First-principles data

Sc6AlGaSi4 (space group C2/m, no. 12) by LDA -> density of states N(E) averaged over approximately E<sub>F</sub> ± 0.4 eV 0.578 states/eV per atom
BaCo<sub>2</sub>Cu (space group Cm, monoclinic) by HSE06 -> density of states N(E) averaged over approximately E<sub>F</sub> ± 0.4 eV 0.467 states/eV per atom, spin polarization near the Fermi level -18.03 %, largest single-site spin moment (m<sub>max</sub>) 2.107 Bohr magnetons
Al<sub>3</sub>N<sub>2</sub>Sb (space group P3m1, trigonal) by PBEsol+D3(BJ) (remark: doubtful) -> density of states N(E) averaged over approximately E<sub>F</sub> ± 0.4 eV 0.207 states/eV per atom
SrCu<sub>2</sub>O<sub>3</sub> (space group Pmmn, orthorhombic), uniaxial [001] strain of -1.5%, laterally clamped by BEEF-vdW -> density of states N(E) averaged over approximately E<sub>F</sub> ± 0.4 eV 0.327 states/eV per atom, strain-induced change in total energy 1.186 meV per atom, σ (uniaxial, tension positive) -1.488 GPa
VZn2Ga (space group C2/m) by AM05 -> density of states N(E) averaged over approximately E<sub>F</sub> ± 0.4 eV 0.433 states/eV per atom
Pd6In3Hf2Ga (space group Cmmm) by r²SCAN+SOC -> density of states N(E) averaged over approximately E<sub>F</sub> ± 0.4 eV 0.344 states/eV per atom
FeMn<sub>3</sub>Al<sub>2</sub> (space group P4/mmm, tetragonal) by PBEsol -> density of states N(E) averaged over approximately E<sub>F</sub> ± 0.4 eV 1.084 states/eV per atom, maximum zone-centre phonon frequency ω<sub>max</sub> of the modelled cell 373.3 1/cm, largest single-site spin moment (m<sub>max</sub>) 2.076 Bohr magnetons
Mn2AsPSe8 (space group P-1) by r²SCAN -> density of states N(E) averaged over approximately E<sub>F</sub> ± 0.4 eV 0.281 states/eV per atom, spin polarization near the Fermi level 9.37 %, largest single-site spin moment (m<sub>max</sub>) 3.094 Bohr magnetons
NbNiSi (space group P4/nmm, tetragonal) by r²SCAN -> density of states N(E) averaged over approximately E<sub>F</sub> ± 0.4 eV 0.666 states/eV per atom
Cd<sub>2</sub>N<sub>2</sub>Se<sub>3</sub>S<sub>3</sub> (space group P1, triclinic) by vdW-DF-cx -> density of states N(E) averaged over approximately E<sub>F</sub> ± 0.4 eV 0.183 states/eV per atom
HfGaAl2 (space group Fmmm) by MS-PBEl -> density of states N(E) averaged over approximately E<sub>F</sub> ± 0.4 eV 0.302 states/eV per atom
Ti<sub>10</sub>PbSi (space group C2/m, monoclinic) by HISS -> density of states N(E) averaged over approximately E<sub>F</sub> ± 0.4 eV 0.574 states/eV per atom, E<sub>mix</sub> (ref. Ti<sub>5</sub>Si and Ti<sub>5</sub>Pb, both Cmmm) 31.71 meV per atom